Computed values

[PBEsol] ScCuSe2(110) slab [C2/m], slab thickness = 11.1 Å: electron affinity χ = 4.3 eV
[HSE03] MgZrRuRh(110) slab [F-43m], slab thickness = 4.5 Å (remark: doubtful: it includes the strain energy of another functional's geometry): E_surf = 2.0 J/m^2
[HISS] Cd3Zn2S3Te2 [Cm]: computed widest gap in the density of states around EF = 1.872 eV, computed energy separation between the highest filled and lowest empty states = 1.872 eV
[r2SCAN] Sc2RuAl3(10-10) slab [P63/mmc], slab thickness = 13.7 Å: E_surf = 1.5 J/m^2
[LDA] Sr2MgAl7 [P-4m2], substitutional germanium on the aluminum site (site 3 of 5), 1 of 28 replaced (remark: doubtful: it includes the strain energy of another functional's geometry): substitution energy E_sub = -0.1 eV
[v2-sregTM] UPO4Cl [Cmcm], substitutional sulfur on the chlorine site, 1 of 4 replaced (remark: doubtful): mean density of states in a window of roughly ±0.4 eV centred on EF = 0.304 states/eV per atom, spin polarization near EF = 99.92 %
[r2SCAN] PtNi3Al6(11-20) slab [P3m1], slab thickness = 8.1 Å: workfunction = 4.8 eV
[HSEsol+SOC] MgCdZnTe3 [Imm2], (100) surface, 8.9 Å film: computed E_gap = 2.3 eV
[TM] MgYPt2(110) slab [P4/mmm], slab thickness = 4.9 Å (remark: doubtful): workfunction = 3.7 eV
[HSE12s] RbKCaH4(100) slab [I4mm], slab thickness = 6.6 Å: computed E_gap = 3.8 eV
[HSE06] MgAg2Cu, slab cut parallel to the (110) plane, roughly 11 Å in thickness, outermost Ag sites occupied by Cd (remark: doubtful): workfunction = 4.2 eV
[r2SCAN] Sr4Pt2Au(10-11) slab [R-3m], slab thickness = 8.8 Å: mean density of states in a window of roughly ±0.2 eV centred on EF = 0.702 states/eV per atom
[LDA] Hg2SiTe4 [I-42m]: computed E_gap = 0.6 eV
[HSEsol] PdSeICl [P-1], sheet, 1 layer: IP = 6.5 eV
[PBEsol] Ti3In [Fm-3m], (110) surface, 6.9 Å film (remark: doubtful: the cell's symmetry or starting geometry may have kept it from a lower structure): separation of the film's two opposite outermost atomic planes = 4.732 Å, minimum nearest-neighbour distance = 2.744 Å
[PBEsol] Cs2MgPb [Cmcm]: computed energy separation between the highest filled and lowest empty states = 0.091 eV